{"compound": "ZrSnO4", "space_group": "C2/c", "system": "(110) surface, 9.2 Å film", "method": "HISS", "calculated band-gap energy [eV]": 5.28}
{"compound": "Y6Au5Sn", "space_group": "Cmmm", "method": "HSE06", "calculated band-gap energy [eV]": 0.00}
{"compound": "Sc6RuTe2", "space_group": "P-62m", "method": "r²SCAN", "calculated band-gap energy [eV]": 0.00}
{"compound": "IrSi", "space_group": "P21/c", "method": "rev-vdW-DF2", "calculated band-gap energy [eV]": 0.00}
{"compound": "Ta2Nb5", "space_group": "R-3m", "system": "(0001) surface, 19.9 Å film", "method": "HSE06", "calculated band-gap energy [eV]": 0.00}
{"compound": "Mg2CdSe2Te", "space_group": "Cmc21", "system": "(100) surface, 19.6 Å film", "method": "HSE06", "calculated band-gap energy [eV]": 3.00}
{"compound": "Sr6ZnBi2", "space_group": "P-62m", "system": "(10-10) surface, 15.3 Å film", "method": "HSE06", "calculated band-gap energy [eV]": 0.00}
{"compound": "Co2PtNi2", "space_group": "I4/mmm", "system": "(110) surface, 3.6 Å film", "method": "HSE06", "calculated band-gap energy [eV]": 0.00}
{"compound": "CoPt3Ni3", "system": "slab model of the (010) surface, about 7 Å thick (on the ordered crystal's own axes)", "method": "BLYP", "calculated band-gap energy [eV]": 0.00}
{"compound": "InSbS4", "space_group": "P2/m", "system": "sheet, 1 layer", "method": "LDA", "calculated band-gap energy [eV]": 0.39}
{"compound": "NaCa2NTe", "space_group": "C2/m", "method": "HSE06", "calculated band-gap energy [eV]": 1.04}
{"compound": "PdF4", "space_group": "Cmce", "system": "two-dimensional crystal, 2 layers", "method": "HISS", "remark": "doubtful", "calculated band-gap energy [eV]": 1.79}
{"compound": "Zr6Zn5In", "space_group": "Immm", "system": "(001) surface, 13.1 Å film", "method": "HSE06", "calculated band-gap energy [eV]": 0.00}
{"compound": "MnNiN2", "space_group": "I-42d", "system": "(110) surface, 6.0 Å film", "method": "r²SCAN+rVV10", "calculated band-gap energy [eV]": 0.00}
{"compound": "PbO", "space_group": "P212121", "method": "HISS", "calculated band-gap energy [eV]": 3.24, "experiment": "PbO (litharge (α, tetragonal), P4/nmm): band gap = 1.9 eV"}
{"compound": "AlBN2", "space_group": "R3m", "system": "(11-20) surface, 8.5 Å film", "method": "r²SCAN", "calculated band-gap energy [eV]": 3.00}